With r2SCAN+rVV10, we obtain for the reaction O-H* + Si(OMe)4 + NH3 → O-Si(OMe)3* + MeOH + NH3 (first ligand exchange) on α-cristobalite SiO2(101) with 4.9 single silanols per nm² (1.63 nm² cell) (remark: not checked against measurements) a ΔE<sub>coads</sub>, both molecules before reaction, negative if bound of -1.78 eV, a reaction energy after byproduct desorption, relative to the separated reactants of -0.61 eV, an overall reaction energy at the most favourable site found (isolated reactants → isolated products) of -0.87 eV, a ΔE<sub>rxn</sub> from separated reactants to products still adsorbed on the surface of -1.79 eV and a desorption energy for both volatile products of 1.18 eV.

Calculations on the complex formed by a hydrogen interstitial and arsenic-site tellurium (H<sub>i</sub>–Te<sub>As</sub>) in GaAs (charge 0, C3v symmetry) with HSE06 at r2SCAN's lattice yield a bond length r(H–Ga) at the defect centre (64-site cell, one-point Brillouin-zone sampling) of 1.619 Å.

Calculations on Si on Al's site near the interface of amorphous Al2O3 on amorphous InGa3Zn2O8 (1.2 Å into the amorphous Al2O3 from interface 2, at a site bonded to 4 O, Fermi level at the VBM of amorphous InGa3Zn2O8, against Si and fcc Al) with HISS (remark: one site in one model; a hybrid's energy for a metal is a doubtful reference; not checked against measurements) yield a defect formation energy in charge state +1 of -3.28 eV.

With one-shot HSE06 on r2SCAN+rVV10 orbitals and geometries, we obtain for a freestanding ZrO<sub>2</sub> membrane with (101) faces and 6 cation layers, derived from the tetragonal P42/nmc polymorph (indexed on a 3.6 × 3.6 × 5.2 Å cell, with 2 H2O taken up on each face per 45 Å² cell) (remark: not checked against measurements) a formation energy relative to monoclinic P21/c bulk and gas-phase H<sub>2</sub>O at 0 K of 167.7 meV per cation and a parent-crystal ΔE vs. bulk monoclinic (P21/c) of 96.6 meV per cation.

With G0W0@ωB97X-D3(BJ)//ωB97X-D3(BJ), we obtain for gaseous BCl2(NiPr2) (name: dichloro(diisopropylamino)borane) an electron binding energy of occupied level 7, numbered downward from the highest with degenerate levels taken together of 12.7 eV, an electron binding energy of occupied level 8, numbered downward from the highest with degenerate levels taken together of 12.9 eV, an electron binding energy of occupied level 9, numbered downward from the highest with degenerate levels taken together of 13.2 eV, an electron binding energy of occupied level 10, numbered downward from the highest with degenerate levels taken together of 14.0 eV, an electron binding energy of occupied level 11, numbered downward from the highest with degenerate levels taken together of 14.0 eV and an electron binding energy of occupied level 12, numbered downward from the highest with degenerate levels taken together of 14.5 eV.

Calculations on a Ga atom (bonded to 5 O; 3.95 Å from the defect) (the lower in coupling of 2 such) at an O vacancy holding one H (charge +1; as H on metal; the missing O was bonded to 1 In, 1 Ga and 1 Zn; nearest metals In at 1.7 Å, Zn at 2.1 Å, Ga at 2.4 Å, In at 3.2 Å and In at 3.4 Å) in amorphous In-Ga-Zn-O (In:Ga:Zn = 2:3:1) with HSE06 on r2SCAN geometries (remark: such values missed their lab check; a learned potential made the glass; includes a lasting rearrangement of the glass) yield a ⁷¹Ga quadrupolar coupling constant C_Q of -21.3 MHz.

Calculations on the Te knock-on in Sb<sub>2</sub>Te<sub>3</sub> (tetradymite structure, bonded to 6 Sb, 140-atom cell at 0 K, at r2SCAN+rVV10's lattice, kicked along [0.07 -1 0.93 0.13], 47° from pointing at a bonded neighbour, on a line that passes 1.9 Å from the Te atom 4.0 Å ahead, one trajectory after a recoil of 13.1 eV) with r2SCAN molecular dynamics yield a recoil atom kinetic energy after 881.9 fs of 0.17 eV.

With TASK, we obtain for a Si vacancy close to the SiO<sub>2</sub>/strained Si<sub>0.75</sub>Ge<sub>0.25</sub>(110) interface (in-plane lattice constant of Si) (0.8 Å into the Si0.75Ge0.25 from interface 1, at a site bonded to 1 O + 3 Si) (remark: one site in one model; shallow levels aren't counted; includes a wider rearrangement of the stack; a charge may be bound only by the small cell) a stable defect charge at E<sub>F</sub> − E<sub>V</sub> = 0, with E<sub>V</sub> that of Si<sub>0.75</sub>Ge<sub>0.25</sub> of 0.00 e and an equilibrium charge state with E<sub>F</sub> at the conduction band edge of Si<sub>0.75</sub>Ge<sub>0.25</sub> of -1 e.